Simulation summary

Q: What does HISS give for H_i near the SiO2/Si0.75Ge0.25(110) interface, Si0.75Ge0.25 coherently strained to Si (z = 5.2 Å into a-SiO2 (z = 0 at interface 2), nearest bonded atoms 1 O at q = +1 and 1 Si at q = -1) (remark: one site in one model; shallow levels aren't counted; its depth differs with its charge)?
A: The stable charge across the gap of Si0.75Ge0.25 is 1 e.